Computed values

PdSeS in C2/m
functional: HSE06
calculated E_g: 0.00 eV
measured: PdSeS (PdS2 type): band gap 0.65 eV

Ba1 Fe1 H7 Na1 in P-42_1m, non-spin-polarized
functional: r²SCAN
formation enthalpy: -0.32 eV/atom

F6 K3 Lu1 in P2_1/c
functional: r²SCAN
volumetric mass density: 3.72 g/cm³
energy above the lowest-energy combination of other phases: 12 meV per atom
energy of cohesion: 4.78 eV/atom

Ag1 Na2 S4 Ta1 in I-42m
functional: r2SCAN+rVV10
V/N: 25.7 Å³ per atom

Eu1 P4 Rh4 Sr1 in P4/mmm
functional: r²SCAN
calculated E_g: 0.00 eV

NaYVO4 in P-421m
functional: HSE06
formation enthalpy: -2.89 eV/atom

As1 Co1 Mn1 in P-62m
functional: r2SCAN+rVV10
volumetric mass density: 8.05 g/cm³
energy above the lowest-energy combination of other phases: 44 meV per atom
energy of cohesion: 4.14 eV/atom
Fermi-level density of states: 0.49 per eV per atom

F7 Pb1 V1 in Pm, element: Li
functional: r2SCAN+U
average Li intercalation voltage: 4.74 V
theoretical specific capacity for lithium insertion: 67 mAh/g

NaNiV2O6 in Immm
functional: r²SCAN
calculated E_g: 0.00 eV

barium manganate (BaMnO4) in I4_1/a
functional: r2SCAN+U
magnetic moment per atom: 0.17 μB/atom

magnesium orthostannate (Mg2SnO4) in P4_122, gap: G0W0, wavelength: 589, thickness: 500
functional: r2SCAN with independent particles and G0W0's gap, at long wavelengths
long-wavelength refractive index (IPA): 1.72
static birefringence Δn (IPA): 0.004

silicon carbide (SiC) in Pbca
functional: r²SCAN
volumetric mass density: 3.09 g/cm³
energy above the lowest-energy combination of other phases: 91 meV per atom
energy of cohesion: 6.35 eV/atom
measured: SiC (phase not stated): cohesive energy 1185 kJ/mol, or 6.141 eV per atom; SiC (α (hexagonal), P63mc): density 3.217 g/cm³

barium calcium carbonate (BaCa(CO3)2) in P6_3/m
functional: r²SCAN
volumetric mass density: 3.46 g/cm³
energy above the lowest-energy combination of other phases: 19 meV per atom
energy of cohesion: 6.06 eV/atom
measured: BaCa(CO3)2 (barytocalcite, P21/m): density 3.71 g/cm³

Cu1 Ni2 Pd3 Te4 in Cm, non-spin-polarized
functional: r²SCAN
formation enthalpy: -0.23 eV/atom

stibivanite (VSb2O5) in C2/c
functional: r2SCAN+U
volumetric mass density: 4.95 g/cm³
energy above the lowest-energy combination of other phases: 155 meV per atom
measured: density 5.26 g/cm³ (stibivanite-2M, calculated from X-ray cell)

As4 Mg1 Mn4 Zn1 in I-42m
functional: r2SCAN+rVV10
lowest energy among non-FM spin configurations, referenced to FM: -456 meV per magnetic atom